Computed values

Calculations on wurtzite GaN with Ca on 16.7% of the cation sites and Zr on 16.7% of the cation sites ((0001) film at 0% biaxial strain, one quasi-random Ga32Ca8Zr8N48 cell) with DFT (LDA) (remark: not checked against measurements) yield a k_t² of 8.7 %.
Calculations on a Ga atom (bonded to 5 O; 3.39 Å from the defect) at interstitial H (charge -1; as H on metal; nearest metals In at 1.9 Å, In at 2.0 Å, Ga at 2.7 Å, In at 3.2 Å and In at 3.2 Å) in a-InGaO (In:Ga = 3:1) with LAK on r²SCAN geometries (remark: such values missed their lab check; a learned potential made the glass; usually not the lowest form at this charge; includes a lasting rearrangement of the glass) yield a ⁷¹Ga NMR quadrupolar coupling parameter C_Q of -17.2 MHz.
Calculations on a Gd substitutional on Hf (GdHf) in ordered Hf0.5Zr0.5O2 (P2_1) (chemically ordered alloy) with r²SCAN with HSE06 band edges + a polaron self-interaction correction (remark: a charge may not be stable; this method missed its lab check on levels) yield a ZPL (e⁻ capture at q = 0) of 4.93 eV, a Franck-Condon shift dFC for capture of an electron by a center of charge 0 of 1.08 eV, a mean energy of the phonons coupled to electron capture by a center of charge 0 of 54 meV, a lower bound to the Huang-Rhys S factor for electron capture at a centre in charge state 0 of 20.2, a classical nonradiative multiphonon (NMP) barrier for electron capture in charge state 0 of 3.41 eV and a spectral width of the emission at room temperature (e⁻ capture, initial q = 0) of 0.64 eV.
With DD-PBE0 on HSE06 geometries, we obtain for the Ba–Ba complex (BaHf–BaHf) in monoclinic HfO2 (P2_1/c) (charge -1, spin 1/2, about C1 symmetry, nucleus: Ba with 9 O at 2.35 to 3.32 Å, part of the defect, 2.57 Å from the atom with the most spin) (remark: this charge is never the stable one) an e²qQ/h of ¹³⁷Ba of -103 MHz and a local spin population from Voronoi analysis of -0.003 electrons.
With DFT-r2SCAN, we obtain for the recoil ejection of SiF from the surface of Si(110) with an on-top H monolayer (one per top Si) in which F replaces H at an areal density of 7.2 nm⁻² (whole SiF group kicked along the outward surface normal, 3 Si–Si bonds to the surface, group's Si atom 1.33 Å below the topmost atom, 1.25 nm² cell, 0 K) (remark: this method missed its lab check on differences between elements' cohesive energies) a frozen-fragment dissociation energy for loss of neutral SiF of 6.47 eV.
Calculations on interstitial Ag in zinc-blende CdTe (F-43m) with DFT-HSE06 yield a nearest-neighbor Ag-Te distance (charge state +1) of 2.87 Å.
With rev-vdW-DF2, we obtain for the dissociation of MoCl5* into MoCl4* and Cl* on the Si-terminated (112) surface of tetragonal MoSi2 precovered with 4.8 Cl atoms/nm² (surface cell area 1.24 nm²) (remark: the surface itself rearranges; the layer rearranges into a higher form than its reference, and a lower one may exist) a Mo-Cl bond length in the transition state (breaking bond) of 2.88 Å, a TS imaginary mode frequency with a frozen slab (absolute value) of 114 cm⁻¹, a net Bader charge of the adsorbate at the transition state of -1.40 e and a ZPE difference between transition state and initial state of -0.02 eV.
Calculations on an In atom (neighbours O at 2.04, 2.09, 2.11, 2.13 and 2.24 Å; nearest metal Ga at 2.90 Å; 3.34 Å from the defect) at an O vacancy with one H 3.9 Å away (charge 0; as H on metal; the missing O was bonded to 1 In and 2 Ga; the metals nearest to the vacant site are Ga at 1.8 Å, In at 1.8 Å, Ga at 2.3 Å, In at 3.3 Å and Ga at 3.5 Å) in amorphous In-Ga oxide (In:Ga = 1:5) with DFT-r2SCAN (remark: not checked against measurements; a learned potential made the glass; this method's Ga and In couplings were 30 to 70% too small in two measured radicals; the isotropic part lacks core polarization; this form is never the stable one in HSE06) yield a ¹¹⁵In isotropic hyperfine coupling constant of -39.9 MHz, a principal ¹¹⁵In hyperfine coupling constant of least magnitude of -39.0 MHz, a middle eigenvalue of the In-115 hyperfine matrix (ordered by magnitude) of -39.7 MHz and a largest-magnitude principal value of the ¹¹⁵In hyperfine tensor of -41.1 MHz.
Calculations on the product complex (PC) for the ligand exchange Ti(CH3)Cl3(g) + Zn(C2H5)2(g) → Ti(C2H5)(CH3)Cl2(g) + Zn(C2H5)Cl(g) (spin singlet) with ωB97X-D3(BJ) yield a r_Ti–Cl (bond cleaved in the reaction) of 2.49 Å, a Mayer bond order for the titanium–chlorine bond that undergoes cleavage in the reaction of 0.57, a r_Zn–C (bond cleaved in the reaction) of 4.60 Å, a Mayer bond order for the zinc–carbon bond that undergoes cleavage in the reaction of 0.00, a r_Ti–C (bond formed during the reaction) of 2.04 Å and a MBO of the Ti–C bond that forms in the reaction of 1.13.
With RPBE, we obtain for Co on the Al site at the coincidence interface between NiAl(110) and O-terminated α-quartz SiO2(0001) (1.74 nm² of interface per solute atom, surface cell ratio 15:8, relative rotation 30°, residual SiO2 strain 2.9% / 0.8%) (remark: the same calculation in r2SCAN missed its lab check; an idealized interface, with no sites tried inside the SiO2; the partner has distorted; the conductor would break within itself first; the fracture surfaces are metastable; the bare oxygen-rich face may have a lower form) a Δ(2γ_int) per solute atom in the Rice-Wang model, solute on the NiAl fracture surface (negative = embrittling) of -0.32 eV.
Calculations on an In atom (bonded to 5 O at 2.04 to 2.18 Å) in amorphous In-Zn oxide (In:Zn = 2:1) (defect-free, quenched sample 4) with HSE06 on r²SCAN geometries (remark: such values missed their lab check, which had only other elements; a learned potential made the glass) yield a quadrupole coupling constant C_Q of ¹¹⁵In of 299 MHz.
Calculations on a freestanding (001)-oriented ZrO2 thin film 6 cation layers thick, cut from the ferroelectric orthorhombic Pca2_1 phase (polarization along the c axis, (1×2) surface cell, 1 O²⁻ added to the positive side and 1 removed from the negative side per 53 Å²) with r²SCAN+rVV10 (remark: not checked against measurements; it may have no barrier to the lower form; only metastable) yield a surface stress f along the 5.06 Å cell axis (f > 0 for tension) of 0.03 N/m, a surface stress σs perpendicular to the 5.06 Å cell vector (negative if compressive) of 1.50 N/m and a shear surface stress along the 5.06 Å cell edge (absolute value) of 0.52 N/m.
Calculations on gaseous MoSF3 (name: trifluorosulfidomolybdenum) with binary-encounter-Bethe (BEB) theory on G0W0 levels//ωB97X-D3(BJ) (remark: not checked against measurements) yield a total ionization cross section at an incident electron energy of 10 eV of 0.0572 Å², a total ionization cross section at an incident electron energy of 12 eV of 0.270 Å², a total ionization cross section at an incident electron energy of 15 eV of 1.16 Å², a total ionization cross section at an incident electron energy of 20 eV of 3.27 Å², a total ionization cross section at an incident electron energy of 30 eV of 6.77 Å² and a total ionization cross section at an incident electron energy of 50 eV of 9.93 Å².
With r²SCAN+rVV10, we obtain for Pca2₁ ZrO2 with Mg on 6.25% and Ta on 12.5% of the cation sites (zero pressure, one Zr26Ta4Mg2O64 SQS) an effective coordination number of O of 3.3 and a mean interatomic distance from O to its bonded neighbors of 2.123 Å.
With HSE06 on r²SCAN geometries, we obtain for Cd-doped SiGe (F-43m, 7.3×10²⁰ cm⁻³, 3.12% of Si sites substituted) (ordered alloy phase, periodic dopants in the neutral charge state, undoped r2SCAN lattice vectors, spin-orbit effects omitted) (remark: not checked against measurements; its carriers are neither clearly free nor bound; the valence band edge is ill-defined) a doping-induced valence-band-edge shift ΔEv for the lowest split component (minority spin) of -0.436 eV, a VBM spectral weight in the lowest of its split levels (minority spin) of 42 %, a change in energy with doping of the next-to-lowest level split from the top of the valence band, for minority spin of 0.596 eV and a minority-spin spectral weight of the second-lowest VBM sublevel of 56 %.
With r²SCAN on r²SCAN+rVV10 geometries, we obtain for a surface Pd atom (bonded to H and 9 Pd; level with the adsorbate-free surface's top heavy atom; one of 3 alike) beside the adsorbed product of the step N2H4 → NHNH2* + H* (N2H4 dissociates at a bond to H) on adsorbate-free Pd(111) (coverage = 0.95/nm2) (remark: the product may have lower forms) a ground-state Bader charge of Pd of 0.01 e and a QTAIM charge of Pd in the presence of the core hole, including the hole's charge of 0.20 e.
Calculations on the Al–F complex (AlSi–FO) in Si2N2O (Cmc2_1) (charge -1, spin 1/2, about C1 symmetry, nucleus: N with 3 Si at 1.72 to 1.75 Å, 1.75 Å from the atom with the most spin) with DD-PBE0 on HSE06 geometries (remark: this charge is never the stable one) yield a ¹⁴N isotropic hyperfine coupling constant of 8.49 MHz, a ¹⁴N anisotropic hyperfine constant b (A∥ = a + 2b) of 1.10 MHz, an e²Qq/h (¹⁴N) of -2.41 MHz and a local spin population from Voronoi analysis of 0.022 electrons.
Calculations on Ar randomly substituted for Ir in Ir (Fm-3m) (concentration of 2.9 per 100 host sites) with r²SCAN on PBEsol geometries yield an approximate percentage of the projected density of states at EF on Ir atoms of 99 % and an approximate percentage of the projected density of states at EF on Ar atoms of 1 %.
Calculations on interstitial carbon at the commensurate interface between C54-phase TiSi2(001) and nitrogen-terminated TiN(111) (1 solute atom/1.38 nm², supercell matching 7:19 surface cells, rotation θ = 4.2°, ε(TiN) = -3.1%, -3.6%, with a < b < c) with RPBE (remark: not checked against measurements; an idealized interface, with no sites tried inside the TiN) yield an interstitial segregation energy from bulk TiSi2 at the lowest-energy segregation site (negative if exothermic) of -1.73 eV.
Calculations on the gas-phase dissociation ScCp2Br → ScCpBr + Cp with r²SCAN-D4//ωB97X-D3(BJ) (remark: not checked against measurements) yield an energy required to break the bond at T = 0 K of 4.09 eV.
Calculations on Ir diffusing by the vacancy mechanism in MoC (P-6m2) (replacing carbon, with a carbon-site vacancy as its partner) with PBEsol on r²SCAN geometries (remark: not checked against measurements; may not be converged with the cell's size; the host rearranges differently round the pair and the lone vacancy) yield an impurity–vacancy binding energy (positive if attractive) of 1.26 eV.
With rev-vdW-DF2, we obtain for Sb_Si substitution at the coincidence-site-lattice interface between tetragonal MoSi2(110) and a graphene bilayer (solute density one per 0.71 nm², 4:13 coincidence cell, 13.9° rotation, graphene strained by 2.1% and 1.8%) (remark: the same calculation in r2SCAN missed its lab check; an idealized interface, with no sites tried inside the graphene) a Δ(2γ_int) per solute atom in the Rice-Wang model, solute on the MoSi2 fracture surface (negative = embrittling) of -0.71 eV.
Calculations on a Na substitutional on Al (NaAl) in alpha-Al2O3 (charge 0, spin 1, about C1 symmetry, nucleus: Al with 6 O at 1.78 to 2.03 Å, 1.96 Å from the atom with the most spin, mean of 2 alike) with PBEsol on HSE06 geometries yield a ²⁷Al quadrupolar coupling constant of 4.43 MHz and a local spin population from Voronoi analysis of -0.005 electrons.
With DFT-r2SCAN, we obtain for AlSb (F-43m) with Sn on 3.12% of the Al sites (5.4×10²⁰ cm⁻³) (periodic array of neutral dopants, at the undoped r2SCAN+rVV10 lattice, no spin-orbit coupling) (remark: not checked against measurements; its carriers are neither clearly free nor bound) a calculated in-gap impurity band centroid above the valence band edge of 1.42 eV, a calculated E_min − E_VBM for the impurity band in the gap of 1.05 eV, a calculated highest energy of the in-gap dopant band relative to the VB edge of 1.54 eV, an occupied fraction of the impurity-derived gap states of 50 %, a Sn contribution to the impurity band in the band gap of 20 % and a degree of localisation of the in-gap impurity band on the atoms neighbouring Sn of 46 %.